Task: estimate the DD-PBE0 result for H interstitial in amorphous In-Zn-O (In:Zn = 1:2) (N = 156 atoms, sample 4, EF − E_CBM = 0, with respect to ½H2) (remark: a learned potential made the glass; the activation energy is too high, to judge by measurements).
Answer: formation energy of the most stable site plus percolation barrier for migration, charge +1 0.21 eV

Task: estimate the transition-state theory on r²SCAN+rVV10 result for the reaction [Cl]* + Ru(EtCp)2 → EtCp* + [Cl]Ru(EtCp) (Ru(EtCp)2 = bis(ethylcyclopentadienyl)ruthenium) at a full inhibitor layer of dichlorodimethylsilane (bound by SiMe2Cl2 → SiC2H6Cl* + Cl*; 1.7 per nm²) on bare TiN(100) (1.78 nm² cell, gas at 10 Pa) (remark: not checked against measurements; no saddle was found; the products lie above the transition state; with estimated vibrations).
Answer: lg of the reactive collision probability at the surface at 250 °C -31.7

Q: What does r²SCAN+rVV10 give for gadolinium–scandium co-doped tetragonal Hf0.5Zr0.5O2 (P42/nmc), on 6.25% and 6.25% of cation sites respectively, with 3.12% of O sites vacant as compensation (zero stress, one Hf14Zr14Gd2Sc2O62 special quasirandom structure (SQS)) (remark: this method missed its lab check; the tetragonal cell is distorted, and is tetragonal only on average)?
A: The mean static dielectric constant at fixed strain is 34.3, the smallest principal component of the clamped static dielectric tensor is 21.5, the intermediate principal static κ at fixed strain is 36.6 and the largest principal low-frequency dielectric constant, clamped (fixed strain) is 44.7.

Q: What does DFT-r2SCAN give for F on O's site in amorphous In-Ga-Zn oxide (In:Ga:Zn = 3:2:1) (at an O site originally bonded to Ga at 1.97 Å, In at 2.12 Å, In at 2.19 Å, In at 2.22 Å) (remark: a learned potential made the glass; not checked against measurements; one site in one model)?
A: The reaction energy for filling the oxygen vacancy with ½F2 (charge state 0 → +1, Fermi level at the CBM, negative if favorable) is -5.13 eV and the reaction energy for filling the oxygen vacancy with ½F2 (charge state +2 → +1, Fermi level at the CBM, negative if favorable) is -4.65 eV.